Computed values

the cubic Cu2O(110)/tetragonal GeO2(100) heterojunction was studied in r2SCAN+rVV10 with HSE06 band edges, where its valence offset (film less substrate) equals 3.32 eV and its conduction offset (film less substrate) equals 1.52 eV. Within r2SCAN+rVV10 with HSE06 band edges, P213 RuSi(100) on R-3m AgScO2(01-12) is found to have a valence offset (film less substrate) of 1.80 eV and a conduction offset (film less substrate) of -1.03 eV. the tetragonal YPO4(100)/tetragonal YVO4(100) heterojunction was studied in r2SCAN+rVV10 with HSE06 band edges, where its valence offset (film less substrate) equals 0.0132 eV and its conduction offset (film less substrate) equals 3.43 eV. Within r2SCAN+rVV10 with HSE06 band edges, the cubic K2Te(110)/orthorhombic Sb2Se3(100) heterojunction is found to have a valence offset (film less substrate) of -0.129 eV and a conduction offset (film less substrate) of 1.31 eV. the orthorhombic AlGaN2(100) [wurtzite (11-20)]/cubic MgSc2S4(100) heterojunction was studied in r2SCAN+rVV10 with HSE06 band edges, where its valence offset (film less substrate) equals 0.412 eV and its conduction offset (film less substrate) equals 2.19 eV. Within r2SCAN+rVV10 with HSE06 band edges, the rhombohedral GeTe(11-20)/monoclinic InTaO4(110) heterojunction is found to have a valence offset (film less substrate) of 3.47 eV and a conduction offset (film less substrate) of -1.19 eV. P63mc BeO(10-10) on Fm-3m NaF(100), fit 2 was studied in r2SCAN+rVV10 with HSE06 band edges, where its valence offset (film less substrate) equals 2.28 eV and its conduction offset (film less substrate) equals 3.04 eV. Within r2SCAN+rVV10 with HSE06 band edges, the hexagonal CuAlO2(10-10)/tetragonal ZnGeAs2(100) heterojunction is found to have a valence offset (film less substrate) of -1.59 eV and a conduction offset (film less substrate) of 0.897 eV.